Computed values

Mn solute at the fcc Ir Σ3 (112)[1-10] STGB, solute coverage 1.38 atoms/nm² | RPBE (remark: the same calculation in r2SCAN missed its lab check) | segregation energy at the most stable site, relative to the most stable site in bulk Ir (negative = bound): -0.04 eV
Al diffusion along the coincidence interface of Ir(111) with Ti-terminated TiN(111), matched at 16:13 surface cells, rotated by 13.9°, TiN strained by 0.8% and 0.8% | r2SCAN meta-GGA (remark: this method missed its lab check; an idealized interface; metastable, as the host can rebuild around the defect) | energy of the segregated solute minus that at its most stable site in bulk Ir: -0.04 eV